First-principles data

1. SrP5 [P21]: DFT (r2SCAN) nearest-neighbour spacing d(P–P) 2.13 angstrom, Sr–P nearest-neighbor distance 3.04 angstrom
2. TaMnRuGe [F-43m]: DFT (r2SCAN) theoretical lowest direct bandgap 0.56 eV, theoretical band-gap energy (incl. SOC) 0.00 eV